Computed values

Q: What does r²SCAN+rVV10 give for P63/mmc Mg(10-11) on F-43m TiPtGe(110)?
A: The minimum distance across the interface d_min is 2.63 Å and the interface dipole Δ is -0.244 eV.

Q: What does r²SCAN+rVV10 with HSE06 band edges give for tin dioxide (100) [P42/mnm] with a lithium telluride (110) [Fm-3m] overlayer?
A: The valence band offset Ev(film) − Ev(substrate) is 2.31 eV and the conduction band offset Ec(film) − Ec(substrate) is 2.38 eV.